| Compound | Space group | Functional | Remark | Result |
|---|---|---|---|---|
| Nb<sub>3</sub>Co<sub>5</sub>B<sub>2</sub> | P4/mbm, No. 127 | r²SCAN | - | average volume per atom 11.6 Å³ per atom |
| LiNbCoAl | F-43m | r²SCAN shifted to the HSE06 gap | - | direct contribution to the absorption coefficient at 589 nm 40 per μm; limiting efficiency of a 0.5-micrometre-thick solar cell based on the direct absorption spectrum 15.7 % |
| Y2Ni4ZnSi3 | P-4m2 | r²SCAN | metallic, and in good metals electrons carry most of the heat | bulk-to-shear modulus ratio 2.42; longitudinal speed of sound 5.94 km s⁻¹; sound velocity v<sub>T</sub> (shear mode) 3.07 km s⁻¹; Debye velocity 3.43 km s⁻¹; θ<sub>Debye</sub> 415 K; κ<sub>min</sub> 1.1 W/mK |
| KAgHgSe2 | C2/m | r²SCAN+rVV10 | - | V<sub>zz</sub>(K) -0.33 ×10²¹ V/m²; K-site field-gradient asymmetry parameter 0.98; K quadrupolar coupling magnitude 0.482 MHz; highest zero-field quadrupole resonance frequency of the K nuclei 0.277 MHz; V<sub>zz</sub>(Ag) 17.8 ×10²¹ V/m²; Ag-site field-gradient asymmetry parameter 0.01 |
| H<sub>2</sub>ICl<sub>2</sub> | C2/c, No. 15 | r²SCAN+rVV10 | - | wavelength of the reflectance dip 590 nm; dip reflectance 4 % |
| CsSrScBr6 | P-31c | r²SCAN+rVV10 | - | electron DOS mass m<sub>de</sub> 22 m₀; N<sub>c</sub> at 300 K 2.5e+21 cm⁻³; energy of the next conduction band above the lowest one 0.00 eV; hole effective mass 19 m₀; density-of-states mass m<sub>d</sub>* for holes 18 m₀; effective density of states in the valence band at 300 K 2e+21 cm⁻³ |
| Sc<sub>5</sub>Zr<sub>4</sub> | I4/mmm, No. 139 | r²SCAN | - | electron population outside the atomic regions per formula unit 0.31 |
| Y<sub>2</sub>Ni<sub>3</sub>CuAl<sub>4</sub> | P-4m2, No. 115 | r²SCAN | - | unscreened Drude ħω_p 4.98 eV; lowest bare plasma energy over all polarisations 4.06 eV; lowest plasmon frequency 15.25 eV; localised surface plasmon Q factor (−ε<sub>1</sub>/ε<sub>2</sub>) for 633 nm light 0.69; absorptance averaged over the solar spectrum in the opaque limit 34 %; VLT (10 nm film) 37 % |